Simulation summary

Q: What does hybrid DFT (HSE06) give for CoRu2Ta (#123)?
A: The calculated band gap is 0.0 eV.

Q: What does r2SCAN+rVV10 give for Br6LaSnTl (#163)?
A: The Vzz(Tl) is 2.60 ×10²¹ V/m², the ηQ(Tl) is 0.00, the Vzz(La) is 1.74 ×10²¹ V/m², the ηQ(La) is 0.00, the magnitude of e²qQ/h at the La site is 8.68 MHz and the highest ν_NQR(La) is 1.86 MHz.

Q: What does DFT (r2SCAN) give for AlB2Ru5Zr2 (#127)?
A: The imaginary dielectric function ε2 (interband only) at 3 eV is 20 and the imaginary dielectric function ε2 (interband only) at 5 eV is 12.

Q: What does r2SCAN+rVV10 give for C14H18N4O3 (#2)?
A: The n(C 2p) per atom summed over filled states is 2.6, the carbon 2p band centre (filled states only, valence band top at zero) is -5.56 eV, the n(H 1s) per atom summed over filled states is 0.6, the hydrogen 1s band centre (filled states only, valence band top at zero) is -5.98 eV, the n(O 2p) per atom summed over filled states is 4.2 and the oxygen 2p band centre (filled states only, valence band top at zero) is -4.79 eV.

Q: What does r2SCAN+rVV10 shifted to the HSE06 gap give for C6H4BO2Br (#15)?
A: The zero-frequency electronic refractive index is 1.78, the high-frequency relative permittivity is 3.17, the RI at 589 nm is 1.82, the birefringence Δn at long wavelengths is 0.421, the refractive-index anisotropy at 589 nm is 0.468 and the reciprocal dispersive power is 25.

Task: estimate the r2SCAN+rVV10 result for H8KN3 (#20).
Answer: elastic constant C11 22.0 GPa, elastic constant C12 12.1 GPa, elastic constant C13 11.4 GPa, elastic constant C22 35.7 GPa, elastic constant C23 10.0 GPa and elastic constant C33 33.6 GPa

Q: What does DFT (r2SCAN) give for Al2InIr2NiTi3 (#38)?
A: The imaginary dielectric function ε2 (interband only) at 3 eV is 19 and the imaginary dielectric function ε2 (interband only) at 5 eV is 10.

Task: estimate the DFT (r2SCAN) result for B2Hf3Ru5 (#127).
Answer: cell volume per atom 14 Å³ per atom

Q: What does DFT (r2SCAN) give for GaLaNi2 (#51)?
A: The Ni–Ga nearest-neighbor distance is 2.41 angstrom and the La–Ni nearest-neighbor distance is 2.82 angstrom.

Q: What does r2SCAN+U give for RbBaMoF6 (P-31c)?
A: The avg. Bader charge (Rb) is 0.92 e, the avg. Bader charge (Ba) is 1.75 e, the avg. Bader charge (Mo) is 2.15 e and the avg. Bader charge (F) is -0.80 e.

Task: estimate the r2SCAN + SOC result for AlFe2O4 (#119).
Answer: Fe orbital moment for magnetization along the c axis 0.031 μ_B and orbital moment μL of Fe for spins parallel to the a axis 0.026 μ_B

Task: estimate the DFT (r2SCAN) result for LiMgPtSc (#216).
Answer: heat of formation -0.7 eV/atom

Q: What does DFT (r2SCAN) give for CoHfP (#11)?
A: The Co–P nearest-neighbor distance is 2.28 angstrom and the Hf–P nearest-neighbor distance is 2.54 angstrom.

Task: estimate the DFT (r2SCAN) result for Ac5As2O10Cl (C2/m).
Answer: n(As 4p) per atom summed over filled states 1.8, arsenic 4p band centre (filled states only, valence band top at zero) -3.53 eV, n(O 2p) per atom summed over filled states 4.7, oxygen 2p band centre (filled states only, valence band top at zero) -2.00 eV, n(Cl 3p) per atom summed over filled states 5.4 and chlorine 3p band centre (filled states only, valence band top at zero) -2.33 eV

Q: What does hybrid DFT (HSE06) give for O6RuSbSn (#102)?
A: The calculated smallest direct gap is 1.63 eV.

Task: estimate the DFT (r2SCAN) result for ZnScGaO4 (Imma).
Answer: mean Bader basin volume V_Bader of Zn 11.1 Å³, mean Bader basin volume V_Bader of Sc 8.0 Å³, mean Bader basin volume V_Bader of Ga 7.1 Å³ and mean Bader basin volume V_Bader of O 12.9 Å³